Within HSE06 without spin-orbit coupling, averaged at 300 K, over all directions, ZrOTe [P4/nmm, No. 129] (carriers: holes) is found to have a HSE06 mean hole effective mass without spin-orbit coupling of 0.43 m_0.